Calculations on a neutral O-site vacancy in Bi$_3$K$_8$O$_{24}$Pa$_5$ (P4/m, No. 83) with r²SCAN yield a net magnetic moment of the vacancy supercell relative to the pristine supercell of 0.00 Bohr magnetons.

With r²SCAN+rVV10, we obtain for Hg11RuTe4S8 (P1) a V/N of 27.7 Å³ per atom.

Calculations on TmLu3Al8 (P3m1) with r²SCAN yield a D$_{calc}$ of 6.57 g/cm^3, a formation energy ΔE$_{cp}$ relative to the most competing phases of 11 meV per atom and a N(E$_F$) of 0.53 per eV per atom.

Calculations on B$_3$W$_2$Zr (Cmcm, No. 63) with r²SCAN yield a shear modulus of 203 GPa and a modulus of elasticity in tension of 494 GPa.

Calculations on Fe$_2$Ge$_2$Sr (C2/m, No. 12) with r²SCAN yield a shear modulus of 48 GPa and a modulus of elasticity in tension of 116 GPa.

Calculations on CaGe$_2$Ru$_2$ (I4/mmm, No. 139) with r²SCAN yield a B$_0$ of 113 GPa.

With r²SCAN, we obtain for As$_2$O$_6$Pb (P-31m, No. 162) a V/N of 12.7 Å³ per atom.

With r²SCAN, we obtain for the (10-11) surface of Fe3Te4 (R-3) a surface energy σ of 0.07 J/m².

Calculations on Si substituting for P in Al$_2$GaP$_3$ (Cmc2$_1$, No. 36) with the study of a defect in HSE06 (with r²SCAN's lattice and size correction) yield a HSE06 acceptor ionisation energy of the defect, measured from the top of the valence band of 0.49 eV and a deepest defect transition level measured from the nearer of the VBM and CBM (HSE06) of 0.49 eV.

Calculations on Ca$_{15}$MgO$_{48}$Se$_{16}$ (P1, No. 1) with r²SCANh yield a V/N of 14.0 Å³ per atom.

With r²SCAN, we obtain for a B$_3$CrMn$_7$Si$_2$(102) slab (Pmmn, No. 59) a r2SCAN energy change on adsorption of N$_2$ without dissociation of -0.51 eV.

With r²SCAN, we obtain for AlGeInO$_5$ (Pbam, No. 55) a D$_{calc}$ of 5.97 g/cm^3 and a cohesive energy (E$_{coh}$) of 5.27 eV/atom.

Calculations on a PdSn$_4$(10-12) slab (P3$_1$21, No. 152) with r²SCAN yield a work function of 4.37 eV.

With r²SCAN, we obtain for BaNb$_4$O$_6$ (P4/mmm, No. 123) a D$_{calc}$ of 6.96 g/cm^3, a formation energy ΔE$_{cp}$ relative to the most competing phases of -3 meV per atom, a cohesive energy (E$_{coh}$) of 6.74 eV/atom and a N(E$_F$) of 0.21 per eV per atom.

With r²SCAN, we obtain for Al$_3$HfSi$_6$Y$_5$ (Imm2, No. 44) a shear modulus of 69 GPa and a modulus of elasticity in tension of 169 GPa.

With r²SCAN, we obtain for Fe7Pd6 (Pbam) a maximum magnetic moment on an individual atom of 3.08 Bohr magnetons, a saturation magnetization of 1.48 T, a Fermi-level spin polarization magnitude of 48 % and an E(lowest non-FM order) − E(FM) of 68 meV per magnetic atom.

Calculations on an ordered In$_{1.5}$Ga$_{0.5}$S$_3$(110) slab (I4$_1$/amd, No. 141) with r²SCAN yield a surface energy σ of 0.36 J/m².

With HSE, we obtain for ordered Ba$_{0.75}$Sr$_{2.25}$BiBr$_3$ (C2, No. 5) a magnetic moment per atom of 0.00 μB/atom.

With r²SCAN+U, we obtain for Mn$_2$O$_5$Ti (Cmcm, No. 63) a formation energy of -2.44 eV/atom.

With r²SCAN, we obtain for ScNiIn (Pmma) a V/N of 17.8 Å³ per atom.

Calculations on Al$_3$NbO$_{12}$P$_2$ (P3$_1$, No. 144) with r²SCAN yield a D$_{calc}$ of 2.73 g/cm^3, a formation energy ΔE$_{cp}$ relative to the most competing phases of 43 meV per atom and a cohesive energy (E$_{coh}$) of 6.12 eV/atom.

Calculations on Ba4Ni3Cr(P2O7)4 (P1) with r²SCAN+U yield a formation energy of -2.58 eV/atom.

With r²SCAN, we obtain for IrLi$_{15}$Nb$_2$O$_{15}$ (C2/m, No. 12) (remark: the magnetic order is undecided) a maximum magnetic moment on an individual atom of 0.85 Bohr magnetons and a saturation magnetization of 0.07 T.

Calculations on N$_4$Si$_2$Ti (R-3m, No. 166) with HSE yield a theoretical minimum vertical gap between the valence and conduction bands of 2.94 eV.

Calculations on MgHg2Cd2Se5 (I-4m2) with G0W0@r²SCAN (with r²SCAN's spin-orbit coupling added) yield a theoretical lowest direct G₀W₀ quasiparticle gap including SOC of 0.98 eV and a lowest direct bandgap relative to the fundamental bandgap (one-shot GW with spin-orbit interaction) of 0.00 eV.

With r²SCAN+rVV10, we obtain for Ir$_3$K$_2$Sb$_3$ (P6$_3$/mcm, No. 193) a formation energy of -0.05 eV/atom.

With r²SCAN, we obtain for a MnOs$_2$(310) slab (Cmcm, No. 63) a surface energy σ of 2.79 J/m².

Calculations on Ti13Sn8N7 (R-3m) (anion: N) with r²SCAN yield a hydrolysis reaction energy ΔE for NH$_3$ generation of -1.79 eV per H₂O.

Calculations on ScZrC (P4/nmm) with r²SCAN yield a formation energy of -0.65 eV/atom.

With r²SCAN, we obtain for Zr2Ge2SbTe (P4/nmm, no. 129) a V/N of 21.5 Å³ per atom.

Calculations on K$_2$MgO$_4$Sn (P2/c, No. 13) with HSE yield a theoretical band-gap energy of 4.56 eV.

Calculations on SrLaFeMoO6 (P21/c) with r²SCAN yield a D$_{calc}$ of 6.33 g/cm^3, a cohesive energy (E$_{coh}$) of 6.01 eV/atom and a N(E$_F$) of 0.265 per eV per atom.